HSE06 gives As substituting for Se in free-standing monolayer 1T-HfSe<sub>2</sub> (remark: depends on the cell's size; such values missed their lab check) a charge-state transition level (2+/1+) referenced to the VBM of -0.31 eV, a charge-state transition level (2+/1+) under the CBM of 1.67 eV and an ε(+2/+1) vs. vacuum of -6.44 eV.
harmonic transition-state theory on RPBE//rev-vdW-DF2 predicts that the loss of one O atom from adsorbed MoO<sub>2</sub>I<sub>2</sub> to the Mo(321) surface, leaving MoOI<sub>2</sub>* and O*, at an aluminum precoverage of 5.4 atoms per nm² (lateral cell area: 1.11 nm²) (remark: may be too fast, as any rise to the separated fragments isn't counted) has a base-10 logarithm of the reactive sticking coefficient at 300 °C of 0.0.
r2SCAN molecular dynamics predicts that the recoil ejection of O from the surface of bare α-Al<sub>2</sub>O<sub>3</sub>(1-102) (PKA: O with 4 O–Al bonds to the surface, depth from topmost atom: 0.92 Å, E<sub>PKA</sub> = 13.66 eV, direction: outward normal, cell: 1.22 nm², temperature: 0 K, one trajectory) has an atomic-sphere magnetic moment of the O at t = 42.47 fs of 1.11 μ_B, an atomic-sphere magnetic moment of the O at t = 54.51 fs of 1.22 μ_B, an atomic-sphere magnetic moment of the O at t = 67 fs of 1.28 μ_B, an atomic-sphere magnetic moment of the O at t = 84.7 fs of 1.35 μ_B and an atomic-sphere magnetic moment of the O at t = 105.7 fs of 1.41 μ_B.
RPBE gives interstitial O at the Σ7 (21-30) twin boundary in WC-type TaN (1 solute atom per 0.90 nm²) (remark: not checked against measurements; the cut leaves faces that lie above the crystal's plain ones) a free-surface minus interface segregation energy per solute atom (Rice-Wang, negative = embrittling), with the most stable site on either fracture surface of -2.16 eV.
rev-vdW-DF2 gives CH<sub>2</sub>/Ir(111) with 3.1 acac nm⁻² preadsorbed (1.61 nm² cell, acac: acetylacetonate) (remark: the layer rearranges into a lower form than its reference; the layer has a lower arrangement that the search missed; the search may have missed a lower arrangement of the layer) a minimum adsorbate–surface C–Ir distance of 2.02 Å, a minimum adsorbate–surface H–Ir distance of 1.79 Å and a d<sub>max</sub>(C-H) within the adsorbate of 1.25 Å.
HISS predicts that a Si dangling bond (backed by two O and one Si) with added Cl near the interface of SiO2 on Si(111) (within non-crystalline SiO<sub>2</sub>, 1.4 Å from interface no. 1) (remark: one site in one model; the site was built around H, so may be tight; a lower structure may be missing; not checked against measurements) has a dissociation energy for release of a free Cl atom, defect charge q = 0 in both initial and final states of 4.61 eV, a dissociation energy to release a free Cl atom with the Fermi level at the VBM of Si (positive if bound) of 3.81 eV, a binding energy relative to an isolated Cl atom with the Fermi level at Si midgap (positive = bound) of 4.51 eV and a binding energy referenced to a single Cl atom in vacuum (n-type limit with E<sub>F</sub> at the Si CBM, positive for exothermic binding) of 4.61 eV.
HSE06 ΔSCF on r2SCAN+rVV10 geometries predicts that a surface Ge atom (bonded to Si and 2 Ge, and to O of the adsorbate; 0.6 Å below the adsorbate-free surface's top heavy atom) beside intact adsorbed O2 on pristine Si<sub>0.5</sub>Ge<sub>0.5</sub>(100) with buckled dimers in a p(2×2) arrangement (coverage 0.82 × 10¹⁴ cm⁻²) (remark: one random arrangement of the alloy; a 3p hole stands in for the 3d one; at best metastable, as a reacted form is lower) has a BE(Ge 3d5/2) relative to E<sub>vac</sub> of the surface prior to adsorption (single-line experimental calibration) of 34.37 eV and an E<sub>B</sub>(Ge 3d5/2) − E<sub>B</sub>(substrate Ge 3d5/2) of 0.43 eV.
PBEsol on r2SCAN geometries predicts that dissolved Rh in Cu (Fm-3m) (remark: the same calculation in r2SCAN missed its lab check on differences between solutes) has an equilibrium activation energy for diffusion by the vacancy mechanism, relative to its most stable site of 2.55 eV.
r2SCAN+rVV10 predicts that an N atom (bonded to 2 C and Si, and to In of the surface) of intact adsorbed SiMe3(NMe2) on clean InP(110) slab (coverage 0.68 × 10¹⁴ cm⁻²) has a d_N-C of 1.48 Å, a d_N-Si of 1.82 Å, an interatomic distance of the N-In bond (adsorbate to substrate) of 2.39 Å and a height along the surface normal, measured from the adsorbate-free slab's topmost heavy atom of 1.8 Å.
r2SCAN predicts that an O atom (bonded to 3 In; 1.47 Å from the defect) at interstitial H (charge +1; as a hydroxyl; nearest metals In at 2.6 Å, In at 2.7 Å, Ga at 2.7 Å, In at 2.8 Å and In at 3.0 Å) in amorphous In-Ga-Zn oxide (In:Ga:Zn = 2:1:2) (remark: such values missed their lab check; a learned potential made the glass) has a ¹⁷O quadrupole coupling constant (C_Q) of 2.61 MHz and a η<sub>Q</sub> of 0.89.
harmonic transition-state theory on optB88-vdW//rev-vdW-DF2 gives the reaction SiCl4* → SiCl3* + Cl* on Si-terminated tetragonal WSi2(112) precovered with 2.4 O per nm² (1.24 nm² cell) (remark: the same calculation in rev-vdW-DF2 missed its lab check on clean surfaces' barriers; the surface itself rearranges; the layer has a lower arrangement that the search missed; counts from the reactant's rearranged layer; the top may be too high, as its layer is in a higher form than the reactant's) a log10 of the reverse rate coefficient in s⁻¹ per surface site at 300 °C, for unit coverages of the reacting species of -10.8.
LAK on r2SCAN geometries predicts that a Zn atom (bonded to 4 O at 1.93 to 2.01 Å) in amorphous Ga-Zn oxide (Ga:Zn = 1:5) (defect-free, quenched sample 5) (remark: such values missed their lab check; a learned potential made the glass) has a QCC C_Q for Zn-67 of 19.4 MHz.